{"formula": "Bi3Hf on amorphous ZrO2", "xc": "DFT-r2SCAN", "remark": "a learned potential made the glass; this method failed a lab check: effective work function on HfO₂", "effective work function (EWF) [eV]": 3.79}
{"formula": "AlNi on amorphous SiO2", "xc": "DFT-r2SCAN", "remark": "a learned potential made the glass", "effective work function (EWF) [eV]": 4.11, "metal work function after separation from the dielectric [eV]": 4.33, "unrelaxed work of separation [J m⁻²]": 0.669}
{"formula": "Lu on amorphous Al2O3", "xc": "DFT-r2SCAN", "remark": "a learned potential made the glass; this method failed a lab check: effective work function on HfO₂", "effective work function (EWF) [eV]": 3.36}
{"formula": "Tc3Ir on amorphous HfO2", "xc": "DFT-r2SCAN", "remark": "a learned potential made the glass; this method failed a lab check: effective work function on HfO₂", "effective work function (EWF) [eV]": 4.16}
{"formula": "Pd on amorphous HfO2", "xc": "DFT-r2SCAN", "remark": "a learned potential made the glass; this method failed a lab check: effective work function on HfO₂", "effective work function (EWF) [eV]": 4.94}
{"formula": "Co3Ta on amorphous Al2O3", "xc": "DFT-r2SCAN", "remark": "a learned potential made the glass; this method failed a lab check: effective work function on HfO₂", "effective work function (EWF) [eV]": 4.14}
{"formula": "CrY on amorphous HfO2", "xc": "DFT-r2SCAN", "remark": "a learned potential made the glass; this method failed a lab check: effective work function on HfO₂", "effective work function (EWF) [eV]": 3.28}
{"formula": "Co3Al on amorphous HfO2", "xc": "DFT-r2SCAN", "remark": "a learned potential made the glass; this method failed a lab check: effective work function on HfO₂", "effective work function (EWF) [eV]": 3.97}
{"formula": "BaHf on amorphous Al2O3", "xc": "DFT-r2SCAN", "remark": "a learned potential made the glass; this method failed a lab check: effective work function on HfO₂", "effective work function (EWF) [eV]": 3.27}
{"formula": "Zr on amorphous SiO2", "xc": "DFT-r2SCAN", "remark": "a learned potential made the glass", "effective work function (EWF) [eV]": 3.69, "metal work function after separation from the dielectric [eV]": 3.43, "unrelaxed work of separation [J m⁻²]": 2.97}
{"formula": "FeNi on amorphous Al2O3", "xc": "DFT-r2SCAN", "remark": "a learned potential made the glass; this method failed a lab check: effective work function on HfO₂", "effective work function (EWF) [eV]": 4.38}
{"formula": "Hf3Mo on amorphous HfO2", "xc": "DFT-r2SCAN", "remark": "a learned potential made the glass; this method failed a lab check: effective work function on HfO₂", "effective work function (EWF) [eV]": 3.51}
{"formula": "Sr3Hf on amorphous ZrO2", "xc": "DFT-r2SCAN", "remark": "a learned potential made the glass; this method failed a lab check: effective work function on HfO₂", "effective work function (EWF) [eV]": 3.55}
{"formula": "AgIr on amorphous Al2O3", "xc": "DFT-r2SCAN", "remark": "a learned potential made the glass; this method failed a lab check: effective work function on HfO₂", "effective work function (EWF) [eV]": 4.22}
{"formula": "BiPt on amorphous Al2O3", "xc": "DFT-r2SCAN", "remark": "a learned potential made the glass; this method failed a lab check: effective work function on HfO₂", "effective work function (EWF) [eV]": 4.15}
{"formula": "Cr3Rh on amorphous HfO2", "xc": "DFT-r2SCAN", "remark": "a learned potential made the glass; this method failed a lab check: effective work function on HfO₂", "effective work function (EWF) [eV]": 4.00}
{"formula": "La on amorphous Al2O3", "xc": "DFT-r2SCAN", "remark": "a learned potential made the glass; this method failed a lab check: effective work function on HfO₂", "effective work function (EWF) [eV]": 3.47}
{"formula": "La3Ir on amorphous ZrO2", "xc": "DFT-r2SCAN", "remark": "a learned potential made the glass; this method failed a lab check: effective work function on HfO₂", "effective work function (EWF) [eV]": 3.58}
{"formula": "Pt3Mg on amorphous SiO2", "xc": "DFT-r2SCAN", "remark": "a learned potential made the glass", "effective work function (EWF) [eV]": 4.02, "metal work function after separation from the dielectric [eV]": 3.98, "unrelaxed work of separation [J m⁻²]": 0.837}
{"formula": "Re3Ti on amorphous HfO2", "xc": "DFT-r2SCAN", "remark": "a learned potential made the glass; this method failed a lab check: effective work function on HfO₂", "effective work function (EWF) [eV]": 3.84}
{"formula": "Ti3Si on amorphous HfO2", "xc": "DFT-r2SCAN", "remark": "a learned potential made the glass; this method failed a lab check: effective work function on HfO₂", "effective work function (EWF) [eV]": 3.60}
{"formula": "Al3Mo on amorphous SiO2", "xc": "DFT-r2SCAN", "remark": "a learned potential made the glass", "effective work function (EWF) [eV]": 3.94, "metal work function after separation from the dielectric [eV]": 4.21, "unrelaxed work of separation [J m⁻²]": 0.557}
{"formula": "CoCr on amorphous ZrO2", "xc": "DFT-r2SCAN", "remark": "a learned potential made the glass; this method failed a lab check: effective work function on HfO₂", "effective work function (EWF) [eV]": 4.20}
{"formula": "Y on amorphous HfSiO4", "xc": "DFT-r2SCAN", "remark": "a learned potential made the glass; this method failed a lab check: effective work function on HfO₂", "effective work function (EWF) [eV]": 3.68}
{"formula": "CoRh on amorphous ZrO2", "xc": "DFT-r2SCAN", "remark": "a learned potential made the glass; this method failed a lab check: effective work function on HfO₂", "effective work function (EWF) [eV]": 4.68}
{"formula": "InTi on amorphous SiO2", "xc": "DFT-r2SCAN", "remark": "a learned potential made the glass", "effective work function (EWF) [eV]": 4.15, "metal work function after separation from the dielectric [eV]": 4.18, "unrelaxed work of separation [J m⁻²]": 0.295}
{"formula": "Ta3Ag on amorphous SiO2", "xc": "DFT-r2SCAN", "remark": "a learned potential made the glass", "effective work function (EWF) [eV]": 3.88, "metal work function after separation from the dielectric [eV]": 3.84, "unrelaxed work of separation [J m⁻²]": 1.21}
{"formula": "PtY on amorphous Al2O3", "xc": "DFT-r2SCAN", "remark": "a learned potential made the glass; this method failed a lab check: effective work function on HfO₂", "effective work function (EWF) [eV]": 3.44}
{"formula": "Al3Nb on amorphous HfO2", "xc": "DFT-r2SCAN", "remark": "a learned potential made the glass; this method failed a lab check: effective work function on HfO₂", "effective work function (EWF) [eV]": 3.52}
{"formula": "AuBa on amorphous SiO2", "xc": "DFT-r2SCAN", "remark": "a learned potential made the glass", "effective work function (EWF) [eV]": 2.91, "metal work function after separation from the dielectric [eV]": 2.31, "unrelaxed work of separation [J m⁻²]": 1.99}
{"formula": "Hf3Sn on amorphous ZrO2", "xc": "DFT-r2SCAN", "remark": "a learned potential made the glass; this method failed a lab check: effective work function on HfO₂", "effective work function (EWF) [eV]": 3.72}
{"formula": "Ga3Ti on amorphous Al2O3", "xc": "DFT-r2SCAN", "remark": "a learned potential made the glass; this method failed a lab check: effective work function on HfO₂", "effective work function (EWF) [eV]": 4.10}